Simulation summary

B2GP-PLYP-D3(BJ)//ωB97X-D3(BJ) run on the gas-phase dissociative ionization e⁻ + ZnCl(OEt) → Zn(OEt)⁺ + Cl + 2 e⁻ (remark: not checked against measurements) finished: thermochemical threshold at 0 K = 12.59 eV
rev-vdW-DF2 run on gaseous AlC3H11OSi, the monomer of Al2(OSiMe3)2H4, from the crystal with space group C2/c, 2 formula units per primitive cell finished: total dipole moment = 0.53 D
PBEsol run on polar orthorhombic (Pca21) HfO2 with uncompensated vacancies on 3.12% of the O sites, (001) film at 0% biaxial strain, Hf32O62 cell (remark: not checked against measurements) finished: mean static k value at fixed strain = 22.5, low-frequency dielectric constant along the growth direction at constant strain = 22.4, average high-frequency dielectric constant ε∞ = 5.54, long-axis (a) static dielectric constant, strain-clamped = 20.3, static relative permittivity εr along the b axis at constant strain = 24.9, static dielectric constant along the polar c axis at fixed strain = 22.4
r2SCAN run on amorphous indium gallium zinc oxide with an atomic ratio of In:Ga:Zn = 1:1:4, Zn atom (bonded to 4 O; 3.72 Å from the defect) at interstitial H (charge +1; as a hydroxyl; nearest metals Ga at 2.4 Å, Zn at 2.6 Å, In at 2.6 Å, Ga at 3.1 Å and Ga at 3.5 Å) (remark: not checked against measurements; a learned potential made the glass; without the cell's charged background, about 0.2 eV higher per unit of positive charge; with the core hole its sign may differ) finished: Zn 1s binding energy shift without final-state effects, relative to the Zn average in the defect-free film = 0.68 eV, Zn 1s BE shift (initial state only, same atom, defective minus pristine) = 0.01 eV
LDA run on wurtzite Al0.75Sc0.25N in which Ca replaces 4.17% of the cations and O replaces 4.17% of the anions, stress-free, one quasi-random Al34Sc12Ca2N46O2 cell, single domain (remark: not checked against measurements) finished: piezoelectric coefficient e33 = 2.51 C/m², piezoelectric coefficient e31 = -0.78 C/m², piezoelectric coefficient e15 = -0.32 C/m², effective piezoelectric stress coefficient e31,f of a clamped film = -2.33 C/m²
ωB97X-D3(BJ) run on gaseous Ti(vinyl)(OMe)3⁻, doublet, anion of: trimethoxo(vinyl)titanium finished: Hirshfeld partial charge on titanium = 0.47 e, Hirshfeld (stockholder) charge on the ethenyl ligand = -0.42 e, Hirshfeld charge of the least positive methoxo (OCH₃) ligand = -0.38 e, highest net Hirshfeld charge of any OCH3 ligand = -0.34 e, Hirshfeld Nα − Nβ for the Ti atom = 0.86, vinyl ligand spin population (Hirshfeld analysis) = 0.08
r2SCAN+rVV10 run on Rh self-adatom on Rh(111) with 25 at.% Pb in the outermost layer (remark: this method missed its lab check on metal adatoms; the slab's magnetism may be an artefact; the added element's arrangement is assumed) finished: adatom adsorption energy, E_ads = E(slab+atom) − E(slab) − E(atom) = -4.007 eV
CCSD(T)//ωB97X-D3(BJ) run on capture of a free electron by vapor-phase Pb(OH)4 with dissociation to Pb(OH)3⁻ + OH (remark: not checked against measurements) finished: thermochemical threshold at 0 K = -1.15 eV
r2SCAN run on amorphous In-Ga-Zn oxide (In:Ga:Zn = 5:1:6), In atom (neighbours O at 2.13, 2.18, 2.19, 2.21 and 2.34 Å; H at 2.01 Å; nearest metal Zn at 3.12 Å; 2.01 Å from the defect) at an O vacancy holding two H (charge 0; as two H on metals; the missing O was bonded to 3 In; nearest metals In at 2.0 Å, In at 2.4 Å, In at 2.5 Å, In at 2.6 Å and In at 3.1 Å) (remark: not checked against measurements; a learned potential made the glass; includes a lasting rearrangement of the glass; with the core hole its sign may differ) finished: In 1s binding energy shift without final-state effects, relative to the In average in the defect-free film = 0.01 eV, In 1s BE shift (initial state only, same atom, defective minus pristine) = -0.18 eV
PBE0-D3(BJ) run on gas-phase reaction MoCpMe(CO)3 → MoMe(CO)3 + Cp (remark: not checked against measurements) finished: bond dissociation energy at 298 K (as an enthalpy) = 398.1 kJ mol⁻¹, reaction entropy at 298 K and 1 bar = 224 J/(mol K)
harmonic transition-state theory on rev-vdW-DF2 run on the reaction Ni(CH2CHCH2)(Cp)* + H* → Ni(CH2CHCH2)* + CpH* on Al/Ni-terminated NiAl(110) (remark: this method missed its lab check on barriers; the path may rise further; only an estimate, as no saddle converged) finished: log10 of the forward rate coefficient in s⁻¹ per surface site at 200 °C, for unit coverages of the reactants = -6.3, log10 of the forward rate coefficient in s⁻¹ per surface site at 300 °C, for unit coverages of the reactants = -3.0, log10 of the forward rate coefficient in s⁻¹ per surface site at 400 °C, for unit coverages of the reactants = -0.8, base-10 logarithm of the per-site reverse rate constant in s⁻¹ at 300 °C and unit coverages = -6.3
r2SCAN+rVV10 run on zero-bias (short-circuit) wurtzite AlN(0001) capacitor with two RuO2-terminated SrRuO3(001) contacts, 8 cation planes thick, cubic perovskite SrRuO3 strained to fit the film, single domain, at the interface that the polarization points away from (remark: not checked against measurements; an electrode reconstructed; an interface reacted) finished: interlayer spacing between the last cation layer of the film and the first electrode layer = 2.23 angstrom, buckling Δz of the first electrode plane = 2.90 angstrom, areal Bader charge density of the nearer half of the electrode = -4.13 e/nm², average net charge on the film's outermost nitrogen atoms from Bader analysis = -1.55 e, largest outward offset of the film's N from its terminal cation layer = 2.65 angstrom
LAK on r2SCAN+rVV10 geometries run on P-substituted 2H-MoSe2 (P63/mmc, 1.56% of Se replaced, N_P = 5.0×10²⁰ cm⁻³), bulk layered crystal, periodic array of neutral dopants, at the undoped r2SCAN+rVV10 lattice, no spin-orbit coupling (remark: not checked against measurements) finished: shift of the lowest minority-spin VBM-derived level upon doping = -0.524 eV, minority-spin spectral weight of the lowest level of the split valence band edge = 8 %, energy of the second-lowest minority-spin VBM-derived level relative to the undoped VBM = 0.095 eV, minority-spin spectral weight of the second-lowest VBM sublevel = 91 %
RPBE//r2SCAN+rVV10 run on α-cristobalite SiO2(101) with 4.9 NH2 per nm², etch step (*O)3Si(NH2) + HF(g) + NH3(g) → (*O)2SiF(NH2) + *OH + NH3(g) (HF breaking the Si-O back bond, with NH3 as the proton's relay), 1.63 nm² cell (remark: not checked against measurements; the surface is metastable, as it has a lower form) finished: simultaneous adsorption energy of both reactant molecules (below zero when bound) = -0.57 eV, ΔE_rxn with reactants and products at infinite separation = 0.47 eV, ΔE on going from isolated reactants to isolated products at the preferred site among those tested = -0.13 eV, reaction energy before product desorption (relative to isolated reactants) = 0.67 eV
ωB97M-V//ωB97X-D3(BJ) run on gas-phase dissociative ionization e⁻ + HfCl3(NHMe) → HfCl3⁺ + NHMe + 2 e⁻ (remark: not checked against measurements) finished: thermochemical threshold at 0 K = 12.20 eV
transition-state theory on HSE06-D3(BJ)//r2SCAN+rVV10 run on amorphous WO3 with 4.1 OH per nm² (a model of tungsten's native oxide), reaction O-[C5H13O2Si]* + Ru(EtCp)2 → O-Ru(EtCp)* + [C5H13O2Si]EtCp (Ru(EtCp)2 = bis(ethylcyclopentadienyl)ruthenium) at a full inhibitor layer of trimethoxy(propyl)silane (bound by Si(nPr)(OMe)3 + H* → SiC5H13O2* + CH4O; 2.0 per nm²), less one molecule per cell,, 1.46 nm² cell, gas at 10 Pa (remark: not checked against measurements; from a constrained structure, not a true saddle; one patch of a glass that a learned potential made; with estimated vibrations) finished: decadic logarithm of the rate coefficient in s⁻¹ for reaction out of the adsorbed state at 250 °C = -38.0
RPBE on rescaled r2SCAN geometries run on IrAl intermetallic (space group Pm-3m), free-standing (110) nanofilm (thickness 1.48 nm), 7 atomic layers (remark: this method missed its lab check on elements' work functions) finished: work function = 4.91 eV
r2SCAN run on amorphous indium gallium zinc oxide with an atomic ratio of In:Ga:Zn = 1:2:1, Ga atom (bonded to 5 O; 3.88 Å from the defect) at an O vacancy (charge +2; the missing O was bonded to 3 Ga; nearest metals Ga at 2.5 Å, Ga at 2.6 Å, Ga at 2.8 Å, Zn at 3.5 Å and Ga at 3.6 Å) (remark: such values missed their lab check; a learned potential made the glass; includes a lasting rearrangement of the glass) finished: ⁷¹Ga quadrupolar coupling constant C_Q = -11.2 MHz, quadrupolar asymmetry = 0.71
scalar-relativistic r2SCAN run on pair of neutral Se and Y atoms in vacuum, lowest electronic state found finished: ΔE from the lowest to the next-lowest electronic configuration found at R = 0.35 Å = 0.94 eV, ΔE from the lowest to the next-lowest electronic configuration found at R = 0.4 Å = 0.97 eV, ΔE from the lowest to the next-lowest electronic configuration found at R = 0.45 Å = 0.42 eV, ΔE from the lowest to the next-lowest electronic configuration found at R = 0.9 Å = 0.61 eV, ΔE from the lowest to the next-lowest electronic configuration found at R = 1 Å = 0.24 eV, ΔE from the lowest to the next-lowest electronic configuration found at R = 1.3 Å = 0.29 eV
r2SCAN run on Co at the coincidence-site-lattice interface Ru(0001)/bcc Ta(110), substituting on the most open Ru site, one solute atom per 0.76 nm², matched at 6:5 surface cells, rotated by 19.5°, Ta strained by 0.2% and -1.8% (remark: not checked against measurements; an idealized interface, with no sites tried inside the Ta) finished: E_seg vs. substitutional solute in bulk Ru (E_seg < 0: segregation favored) = -0.29 eV
HSE06-D3(BJ)//r2SCAN+rVV10 run on hydroxylated α-Al2O3(0001) with 15.3 bridging OH/nm², reaction O-SiMe3* + H2O → O-H* + SiMe3(OH) (inhibitor's displacement; following O-H* + SiMe3(NMe2) → O-SiMe3* + HNMe2; the grafted Si is bonded to one O of the surface), 1.37 nm² cell (remark: not checked against measurements; other bonds change too; the saddle covers only part of the step) finished: surface reaction barrier from the adsorbed reactant, E_act = 2.06 eV, ΔETS with reactants at infinite separation as reference = 1.43 eV, reverse activation energy from the adsorbed products = 2.11 eV
LDA run on Pca2₁ Hf0.5Zr0.5O2 with 6.25% Y on cation sites, compensated by vacancies on 1.56% of O sites, (001) film at +3% biaxial strain, one quasi-random Hf15Zr15Y2O63 cell, lowest unconstrained path found for polarization reversal in 32 formula units (remark: not checked against measurements; the path passes a structure below both polar states; its saddle is one of uniform reversal) finished: transition-state energy for polarization switching, relative to the initial polar state = 19.6 meV per formula unit
scalar-relativistic r2SCAN run on an isolated pair of neutral F and S atoms, lowest electronic state found, the interaction energy over the bare nuclei's repulsion (remark: not checked against measurements) finished: ratio of the interatomic potential to the unscreened nuclear Coulomb repulsion at 1.4 Å = -0.00191
r2SCAN on r2SCAN+rVV10 geometries run on vanadium-doped 2H-WS2 (P63/mmc) at a doping level of 7.7×10²⁰ atoms/cm³ (4.17% W-site substitution), bulk layered crystal, periodic array of neutral dopants, at the undoped r2SCAN+rVV10 lattice, no spin-orbit coupling (remark: not checked against measurements) finished: energy of the conduction valley at 0.25 of the way from K to H relative to the band edge (undoped host) = 0.168 eV, change on doping in the energy of the conduction valley at 0.25 of the way from K to H relative to the band edge = -0.036 eV
PBEsol ΔSCF on r2SCAN+rVV10 geometries run on clean NiSi(010) slab (Miller indices referred to the Pnma cell with b shortest), surface Ni atom (bonded to 4 Si, and to Xe of the adsorbate; 0.1 Å above the adsorbate-free surface's top heavy atom) beside reacted XeF2 (split into Xe (on Ni) and 2 × F (on Si)), coverage 0.89 per nm² (remark: its lab check passed, but had no case like this; the thin slab distorts; the surface is metastable, as it has a lower form; its calibration, in a metal, may not carry over; other products may be lower) finished: binding energy of the Ni 2p3/2 photoemission line (zero at the Fermi level, calibrated using one measured line) = 852.82 eV
HSE06 on r2SCAN geometries run on amorphous indium gallium zinc oxide with an atomic ratio of In:Ga:Zn = 5:1:3, O atom (bonded to 3 In; 2.94 Å from the defect) at an O vacancy holding one H (charge +1; as H on metal; the missing O was bonded to 2 In and 2 Zn; nearest metals Zn at 1.7 Å, In at 2.5 Å, In at 2.7 Å, Zn at 2.8 Å and Ga at 3.1 Å) (remark: such values missed their lab check; a learned potential made the glass; includes a lasting rearrangement of the glass) finished: ¹⁷O QCC (C_Q) = 4.43 MHz
r2SCAN on r2SCAN+rVV10 geometries run on chlorine-passivated Si(100)-2×1 surface with a single Cl on every dimer atom, O atom (in O2S; bonded to S) of reacted SO2 (inserted into a surface Si-Si bond), coverage 0.85 per nm² (remark: other products may be lower) finished: ground-state partial charge on O from Bader analysis = -1.25 e, Bader charge on O in the core-hole state, including the charge of the hole = -0.75 e, Bader electrons gained by the adsorbate upon core-hole creation (overestimates the charge transfer) = 0.42
r2SCAN ΔSCF on r2SCAN+rVV10 geometries run on β-Si3N4(0001) termination carrying 6.0 NH2 + 6.0 NH per nm², F atom (bonded to N of the surface) of reacted ClF3 (split into ClF2 (with no bond to the surface) and F (on N)), coverage 0.67 per nm² (remark: its lab check passed, but had no case like this; other products may be lower; less sure, as electrons probably drifted into a level that the hole pulls down) finished: fluorine 1s ionisation energy referred to the adsorbate-free surface's vacuum level after calibration against a single measured line = 690.77 eV
r2SCAN run on L12 Al3Sc (space group Pm-3m), V_Al defect (remark: not checked against measurements) finished: relaxation volume = -0.7 Å3, lower bound over defect orientations of the formation energy change per unit tensile biaxial strain in the (001) plane = -2 meV/%, maximum dE_f/dε over defect orientations for biaxial tensile strain in the (001) plane = 24 meV/%, minimum ∂E_form/∂ε over orientations, uniaxial tension along [100] with lateral relaxation = -12 meV/%, maximum ∂E_form/∂ε over orientations, uniaxial tension along [100] with lateral relaxation = 10 meV/%
r2SCAN ΔSCF on r2SCAN+rVV10 geometries run on bare monoclinic ZrO2(-111), O atom (bonded to C, and to Zr of the surface; O-C 1.17 Å, O-surface Zr 2.44 Å; one of 2 alike) of intact adsorbed Mo(CO)6, coverage 0.75 per nm² (remark: not checked against measurements) finished: core-level O 1s binding-energy shift (relative to O bonded to C in gaseous hexacarbonylmolybdenum) = -1.82 eV, initial-state part of the O 1s shift (relative to O bonded to C in gaseous hexacarbonylmolybdenum) = -0.59 eV, final-state (screening) part of the O 1s shift (relative to O bonded to C in gaseous hexacarbonylmolybdenum) = -1.23 eV
RPBE//rev-vdW-DF2 run on WAl5 intermetallic (space group P6_322), (10-11)-oriented surface, outer planes as cut: W/Al/Al/Al at depths of 0.0/0.3/0.6/1.0 Å (remark: not checked against measurements) finished: WF = 4.06 eV
RPBE//r2SCAN+rVV10 run on fluorinated (-111)-oriented slab of monoclinic ZrO2 with 18.0 × 10¹⁴ fluorine atoms per cm², reaction Zr* + 4 F* → Zr vacancy + ZrF4(g) at a top Zr atom (originally bonded to already come out onto the surface, 6.4 Å from its site, and has 6 F), in a rebuilt form of the surface, 1.33 nm² cell (remark: not checked against measurements; the surface has many rebuilt forms, and lower ones may exist; the surface is metastable, as it has a lower form) finished: ΔE_des of the etch product = 0.90 eV